At the BEEF-vdW level, ordered La3AsSb0.5P0.5Bi (C2/m, #12) (remark: doubtful: it includes the strain energy of another functional's geometry) shows an energy of mixing from La6As2SbBi3 and La6As2SbP3 in the C2/m structure of 12.85 meV/atom.